DFT results

compound  system  theory  remark  permeation barrier (highest point on the lowest-barrier path through the glass, relative to the free gas) [eV]  diffusion energy barrier ΔE_diff (top of the easiest pathway through the glass, with the lowest-energy site as zero) [eV]  zero-point contribution to the permeation barrier [eV]
amorphous SiO2 of low density  one CO molecule, at one cell's bottleneck, in a ring of 10 Si and 10 O atoms, centred 2.86 Å from the nearest atom of the undisturbed glass, closest contact O to O 2.92 Å  r²SCAN+rVV10  not checked against measurements; the glass is a bond-switching model  -0.17  0.12  0.02